DFT results

In3GaP2As2 (space group P3m1) by PBEsol (remark: without LO-TO splitting) -> top optical phonon 328 cm⁻¹
MnGa (space group Pm-3m) by HISS -> net moment 2.16 μB per atom
SrZnSi2N4 (space group I-4) by PET-OMAD-S+D3(BJ) (machine-learned potential) -> bulk modulus 150 GPa
Fe5Ni (space group P4/mmm), under uniaxial strain of -3% in the [001] direction by LDA+SOC (remark: not the ground state) -> net moment 2.08 μB per atom